InGaZnO4 (R3m) with Ti on 6.25% of the Zn sites (7.7×10²⁰ cm⁻³), crystal with Ga and Zn in separate layers, periodic array of neutral dopants, at the undoped r2SCAN lattice, no spin-orbit coupling
functional: LAK on r²SCAN geometries
remark: not checked against measurements; the Fermi level is uncertain
Fermi level above the conduction band edge: 1.343 eV

zirconium-doped R3m InGaZnO₄ with a dopant concentration of 3.1×10²¹ cm⁻³ (25% of the gallium sites), crystal with Ga and Zn in separate layers, periodic array of neutral dopants, at the undoped r2SCAN lattice, no spin-orbit coupling
functional: LAK on r²SCAN geometries
remark: not checked against measurements
Fermi level above the conduction band edge (undoped host with as many electrons in rigid bands): 1.952 eV
density of states at the Fermi level (undoped host with as many electrons in rigid bands): 3.4e+21 per eV per cm³